First-principles data

- Zn_4 on clean GaAs(110), lowest-energy geometry found, no chemical reaction with the support: r2SCAN+rVV10 (remark: this method missed its lab check; may include a change of the surface itself; the flat form isn't level) binding energy of one atom to the rest of the adsorbed cluster, relative to an isolated adatom (positive if bound) -0.06 eV
- a free-standing (10-10) film of 6 cation layers cut from wurtzite (P63mc) ZnO, 2×1 cell, bare, doped with 2 N for O and 1 O vacancy per 34 Å² cell, dopants in the outermost cation layer: r2SCAN on r2SCAN+rVV10 geometries (remark: the same calculation in r2SCAN+rVV10 missed its lab check; unsure, as the film's gap is nearly or fully closed in r2SCAN+rVV10 with the dopants in the middle) seg. energy w.r.t. film centre (negative = favourable) -0.789 eV per N
- monoclinic gallium oxide, Ni interstitial (Niᵢ), q = +2, 2 unpaired spins: DFT (PBEsol) nearest-neighbor Ni–O distance 1.91 Å, k_stretch(Ni–O) for the nearest O 9.4 eV/Å², Ni–O distance (2nd to 3rd nearest O atoms) 1.98 Å, Ni–O stretching force constant for the 2nd to 3rd nearest O atoms 6.2 eV/Å², Ni–O distance (4th to 5th nearest O atoms) 2.09 Å, bond-stretching force constant k between Ni and its 4th through 5th closest O atoms 2.6 eV/Å²
- InGaZnO₄ (amorphous, 6.9 surface OH per nm²), surface O atom (bonded to Ga, and to Ta of the adsorbate; 0.6 Å above the adsorbate-free surface's top heavy atom) beside the adsorbed product of the step O-H* + O-Ta(NtBu)(NEt2)2* → (O)2Ta(NtBu)(NEt2)* + HNEt2 (earlier: Ta(NtBu)(NEt2)3 binds at O-H and loses NEt2 as HNEt2), surface coverage 0.86 nm⁻²: r2SCAN ΔSCF on r2SCAN+rVV10 geometries (remark: its lab check passed, but had no case like this; one small patch, and a learned potential made the glass; the surface is metastable, as it has a lower form; the product may have lower forms) binding energy Eb of the oxygen 1s level with respect to the vacuum level of the surface without adsorbates (calibrated to one measured line) 534.66 eV, EB(O 1s) − EB(substrate O 1s) 0.11 eV, initial-state contribution to the substrate-referenced oxygen 1s binding-energy shift -0.24 eV, O 1s core-level shift from the substrate line (final-state part only) 0.35 eV
- Ru–ring bond cleavage in adsorbed Ru(cyclo[CH₂CHCHCHCHCH]) on Ru(101̄1), giving Ru* and cyclo[CH₂CHCHCHCHCH]*: harmonic transition-state theory on RPBE//rev-vdW-DF2 (remark: an adsorbate's ring lies on the surface, and has nearly left its metal; the barrier may be too low, as DFT didn't follow the whole path) 200 °C forward rate constant, log10(k/s⁻¹) 4.9, 300 °C forward rate constant, log10(k/s⁻¹) 6.4, 400 °C forward rate constant, log10(k/s⁻¹) 7.3
- single Mn atom adsorbed on Cu(111) at a biaxial strain of −3%: transition-state theory on RPBE with r2SCAN+rVV10's prefactor (remark: not checked against measurements; only a scale, as the barrier is under 3 kT) surface-diffusion hop rate per path, lowest-barrier direction, 25 °C 7e+11 s⁻¹, surface-diffusion hop rate per path, lowest-barrier direction, 100 °C 8.2e+11 s⁻¹, surface-diffusion hop rate per path, lowest-barrier direction, 250 °C 9.8e+11 s⁻¹, surface-diffusion hop rate per path, lowest-barrier direction, 400 °C 1.1e+12 s⁻¹
- α-quartz SiO2 (P3221), S on O's site next to Zr on Si's site, charge +1, spin 1/2, about C1 symmetry, nucleus: O with 1 Si at 1.61 Å and 1 Zr at 1.90 Å, 2.91 Å from the atom with the most spin: HSE06 hybrid DFT ¹⁷O A-tensor eigenvalue of smallest magnitude -1.08 MHz, intermediate-magnitude principal value of the ¹⁷O hyperfine tensor -1.23 MHz, ¹⁷O principal hyperfine coupling constant (largest in magnitude) -9.61 MHz, core correction A1c to the ¹⁷O Fermi-contact hyperfine coupling 2.09 MHz
- amorphous oxide of In and Zn in the atomic ratio 5:1, In atom (bonded to 5 O; 3.97 Å from the defect) at an O vacancy (charge +2; the missing O was bonded to 4 In; nearest metals In at 2.3 Å, In at 2.7 Å, In at 2.7 Å, In at 2.9 Å and In at 3.5 Å): r2SCAN meta-GGA (remark: not checked against measurements; a learned potential made the glass; includes a lasting rearrangement of the glass; without the cell's charged background, about 0.2 eV higher per unit of positive charge; with the core hole its sign may differ) In 1s binding energy shift without final-state effects, relative to the In average in the defect-free film -0.04 eV, In 1s binding energy shift in the initial-state approximation, relative to the same atom without the defect -0.33 eV
- a single In adatom at a close-packed step of Ni(100): RPBE (remark: the same calculation in r2SCAN+rVV10 missed its lab check on barriers) Ed on the upper terrace (hop mechanism) 0.220 eV, edge-diffusion activation barrier at the lower step edge (hop mechanism) 0.181 eV, interlayer hopping barrier Ea, upper step edge → lower terrace 0.380 eV, Schwoebel barrier for hopping over the step edge (descent saddle less terrace saddle) 0.215 eV, energy barrier for an adatom at the upper step edge to descend by exchange with a step-edge atom 0.904 eV, excess energy of the exchange-descent transition state over the terrace-diffusion transition state 0.739 eV
- N(CH₃)₃(ads) → CH₃N(CH₂)CH₃(ads) + H(ads) on Al-terminated NiAl(100): optB88-vdW//rev-vdW-DF2 (remark: the same calculation in rev-vdW-DF2 missed its lab check) forward activation barrier from the adsorbed reactant 1.17 eV, transition-state energy relative to the gas-phase reactant -0.08 eV
- β-Si3N4(0001) with 6.0 NH2 and 6.0 NH per nm², etch step (*N)2TiF2 + HCl(g) → (*N)TiClF2 + *NH (HCl breaking the Ti-N back bond; once the site has reacted with 1 HF; Ti in place of the reacting Si atom; the site also has a dative bond to *NH2), 1.50 nm² cell: r2SCAN+rVV10 new Ti-Cl bond length in the product 2.28 Å, new N-H bond length in the product 1.02 Å
- CaSi (Cmcm), interstitial O next to a vacancy of Ca: LAK + defect scattering theory (remark: not checked against measurements; only metastable, as the same atoms are lower as a pair) Tr(Δρ0)/(3c) (c → 0) 70.4 μΩ cm per at.%
- Gd-substituted SrZrO₃ perovskite (2 Gd replacing Sr, 1 Sr vacancy, 8-f.u. cell), lowest-energy configuration found, zero stress, space group Pm, pseudocubic axes with a ≤ b ≤ c: PBEsol on r2SCAN+rVV10 geometries (remark: not checked against measurements) mean Born effective charge Z*aa of Zr 5.66 e, average Born effective charge of Zr along the b axis 5.83 e, average Born effective charge of Zr along the c axis 5.92 e, mean Born effective charge Z*aa of O -2.72 e, average Born effective charge of O along the b axis -2.76 e, average Born effective charge of O along the c axis -2.82 e
- Hf₀.₅Zr₀.₅O₂ in the antipolar Pbca phase with La substituting on 6.25% of cation sites and O-site vacancies on 1.56% (compensating) plus 1.56% (uncompensated) of O sites, zero stress, one Hf₁₅Zr₁₅La₂O₆₂ special quasirandom structure (SQS): DFT-LDA (remark: not checked against measurements) shortest axis of the pseudocubic unit cell 4.987 Å, intermediate pseudocubic lattice parameter 5.051 Å, largest of the three pseudocubic cell lengths 5.217 Å
- polar orthorhombic (Pca21) ZrO2, clamped to the polar phase's (011) plane at 0% biaxial strain, in its own lowest orientation: r2SCAN+rVV10 (remark: not checked against measurements) shortest axis of the pseudocubic unit cell 5.061 Å, intermediate pseudocubic lattice parameter 5.083 Å, largest of the three pseudocubic cell lengths 5.271 Å
- substitutional Si replacing a single Ti atom 5.1 Å below the TiSi(210) surface with mixed Si/Ti termination, b shortest, a longest axis (b < c < a): r2SCAN+rVV10 on rescaled rev-vdW-DF2 geometries (remark: the same calculation in rev-vdW-DF2 missed its lab check on pure metals) E_sub (Si replacing Ti, solid Si and Ti as references) 4.31 eV